Computed values

The (11-22) surface of Hf5AgSn3 (P63/mcm) was studied in DFT-PBEsol, where its work function φ equals 4.11 eV.
C15 CaNi$_{2}$ (Fd$\bar{3}$m, no. 227) was studied in r2SCAN+DMFT at 600 K with a fixed double counting, where its proportion of states on the magnetic ions at the poorer edge of the DMFT band gap, defined as 0 if the gap is absent or set by a broad band equals 0.00 %.
Within GW (G₀W₀@HSE06), 19H-carborundum is found to have a computed electronic band gap of 3.43 eV. As measured, SiC (hexagonal, P63mc) has a band gap of 2.86 eV (single crystal, 300 K, indirect, optical absorption).
Within DFT-r2SCAN, MoSi2-type Ti$_{2}$Zn is found to have a formation energy from the elements of -0.18 eV/atom.
Co$_{2}$Sc$_{2}$O$_{3}$Se$_{2}$ (Immm, no. 71) was studied in DFT-r2SCAN (remark: the magnetic order is undecided), where its net magnetization equals 0.67 Bohr magnetons per atom.
Within derived from DFT (r2SCAN), Hg$_{2}$Mo$_{2}$O$_{7}$ (mercury molybdenum oxide) (P$\bar{1}$, no. 2) is found to have an E$_{g}$ (r2SCAN starting point of G0W0) of 2.42 eV.
Within DFT-r2SCAN, the (010) facet of CaLaNiFeO$_{6}$ (Pc, no. 7) is found to have a surface formation energy of 1.23 J/m².
The (100) facet of TlAsO$_{2}$ (Pbcm, no. 57) was studied in DFT-r2SCAN, where its surface formation energy equals 0.10 J/m².
Within r2SCAN+rVV10, Sr$_{6}$ZrSe$_{8}$ (strontium zirconium selenide) (Fm$\bar{3}$m, no. 225) is found to have a bulk modulus B$_{0}$ of 43 GPa.
Ti2GeC MAX phase (P63/mmc) was studied in DFT-r2SCAN, where its Allen-Dynes logarithmic average frequency ω$_{ln}$ calculated with the r2SCAN functional equals 24.6 meV, its London magnetic penetration depth of the defect-free crystal from r2SCAN equals 49 nm, its clean-limit coherence length (r2SCAN) equals 2860 nm and its twice the first moment of the Eliashberg function α²F(ω) in r2SCAN equals 466 meV².
The (021) facet of Ca$_{2}$Cu$_{2}$Si (calcium copper silicide) (C2/c, no. 15) was studied in DFT-r2SCAN, where its surface formation energy equals 0.87 J/m².
Within r2SCAN+rVV10, ZnAlSbTe (P3m1) is found to have a net magnetization of 0.00 Bohr magnetons per atom.
Within DFT-HSE06, ordered Cd$_{0.8}$Zn$_{0.2}$O (R3m, no. 160) is found to have a net magnetization of 0.00 Bohr magnetons per atom.
Within DFT-r2SCAN, the (112) facet of intermetallic TaGaAl$_{2}$ (I4/mmm, no. 139) is found to have a surface formation energy of 1.67 J/m².
Within DFT-r2SCAN, Sc$_{6}$As$_{5}$Te (C2/m, no. 12) is found to have a crystallographic density D$_{x}$ of 5.02 g/cm^3, a decomposition energy ΔE$_{d}$ (compound minus competing phases) of 14 meV atom⁻¹, a cohesive energy E$_{c}$ of 4.97 eV/atom and a DOS at E$_{F}$ of 0.20 per eV per atom.
Within DFT-r2SCAN, KAs (potassium arsenide) (P2$_{1}$2$_{1}$2$_{1}$, no. 19) is found to have a formation energy from the elements of -0.59 eV/atom. Measurements on it find a formation enthalpy of -102.9 kJ/mol (298 K).